First-principles data

crystal, case, functional, remark, result
amorphous InGaZnO4 of low density (5.53 g/cm³), "Ga atom (neighbours O at 1.83, 1.87, 1.88 and 2.34 Å; H at 1.69 Å; nearest metal Ga at 2.93 Å; 1.69 Å from the defect) at an O vacancy holding one H (charge +1; as H on metal; the missing O was bonded to 1 In, 1 Ga and 2 Zn; nearest metals Ga at 1.9 Å, Zn at 2.0 Å, In at 2.3 Å, Zn at 2.6 Å and Ga at 3.5 Å)", r2SCAN, such values missed their lab check; a learned potential made the glass, C_Q(⁷¹Ga) 20.3 MHz; quadrupole asymmetry parameter η 0.51
Σ3 (110) twist grain boundary in CsCl-type IrAl, -, r2SCAN, not checked against measurements, W_sep 3.18 J/m^2